Computed values

| formula | symmetry | system | functional | workfunction [eV] |
|---|---|---|---|---|
| Sc5Te3 | P63/mcm | (0001) surface plane, terminated by half a plane of Sc over Sc3Te3 | r2SCAN | 2.84 |
| La2MnIr3 | R-3m | (01-12) surface, ending in half a plane of MnIr over La | r2SCAN | 3.14 |
| SnZr8 | I4/mmm | (101) surface plane, terminated by Zr2Sn over 3 Zr | r2SCAN | 3.84 |
| Cr3Ga2V3 | R32 | (01-12) surface plane, terminated by half a plane of VCr over VCr and 2 Ga | r2SCAN | 3.96 |
| AsCrRh | P-62m | (0001) surface plane, terminated by Cr3As over Rh3As2 | r2SCAN | 4.04 |
| uranium diarsenide (UAs2) | P4/nmm | (100) surface plane, terminated by UAs2 over UAs2 | r2SCAN | 4.15 |
| L12 InMg3 | Pm-3m | (110) surface plane, terminated by half a plane of MgIn over 2 Mg | r2SCAN | 3.76 |
| VMoC | P3m1 | (01-11) surface, ending in V over C | r2SCAN | 4.41 |
| Mg2Au | Pnma | (100) surface, ending in Mg over Mg and Au | r2SCAN | 3.47 |
| HfRh3B | Pm-3m | (110) surface, ending in HfRhB over 2 Rh | r2SCAN | 4.15 |
| DyLiSn | P63mc | (10-10) surface plane, terminated by Li2Sn2 over Dy | r2SCAN | 3.84 |
| InRu4Zr3 | R-3m | (01-12) surface plane, terminated by half a plane of Ru over 2 Zr, 2 Ru and ZrIn | r2SCAN | 3.64 |